DFT results

compound; system; theory; remark; result
silanol-terminated SiO2 (α-cristobalite, (101) face) with 4.9 single ≡Si–OH sites per nm²; "In atom (in Cl3HHfInO2; bonded to 2 O, and to 2 O of the surface) of the adsorbed product of the step In-O-H* + HfCl4 → In-O-HfCl3* + HCl (earlier: InMe3 binds at O-H and loses Me as CH4, then H2O replaces the grafted group's Me with OH, releasing CH4 (twice)), areal coverage of 0.61 per square nanometer"; HSE06 ΔSCF on r²SCAN+rVV10 geometries; "not checked against measurements; the product may have lower forms"; ΔBE(In 3d5/2) vs. In bonded to 3 C in InMe3(g) 1.04 eV
bare, unpassivated (110) InP; "surface In atom (bonded to 3 P, and to O of the adsorbate; 0.5 Å below the adsorbate-free surface's top heavy atom; one of 2 alike) beside the adsorbed product of the step MoO2Cl2 → MoO2Cl* + Cl*, areal coverage of 0.68 per square nanometer"; r²SCAN ΔSCF on r²SCAN+rVV10 geometries; "its lab check passed, but had no case like this; the product may have lower forms"; "In 3d5/2 relative binding energy (substrate line set to zero) 0.06 eV; initial-state contribution to the In 3d5/2 core-level shift relative to the substrate peak -0.16 eV; final-state (screening) contribution to the In 3d5/2 binding energy shift from the substrate line 0.22 eV"